DFT results

We ran DFT-r2SCAN on La4Cu3MoO12 [P21/m, no. 11] and found that its modulus of rigidity (G) is 44.6 GPa, its Young's modulus is 119 GPa, its Poisson's coefficient ν is 0.33, its volumetric mass density is 5.75 g/cm3, its bulk modulus is 115 GPa and its A_U is 0.13.
When CuMnSb2Se5 [Cmc21, no. 36] is calculated with r2SCAN+rVV10, the modulus of rigidity (G) is 15.3 GPa, the Young's modulus is 39.0 GPa, the Poisson's coefficient ν is 0.27, the volumetric mass density is 5.85 g/cm3, the bulk modulus is 24.8 GPa and the A_U is 0.80.
When GdPd2In [Fm-3m] is calculated with DFT-r2SCAN, the modulus of rigidity (G) is 27.0 GPa, the Young's modulus is 75.0 GPa, the Poisson's coefficient ν is 0.39, the volumetric mass density is 10.3 g/cm3, the bulk modulus is 110 GPa and the A_U is 0.01.
We ran DFT-r2SCAN on NbPt6Sn [P4/mmm] and found that its modulus of rigidity (G) is 69.4 GPa, its Young's modulus is 189 GPa, its Poisson's coefficient ν is 0.36, its volumetric mass density is 17.9 g/cm3, its bulk modulus is 233 GPa and its A_U is 0.21.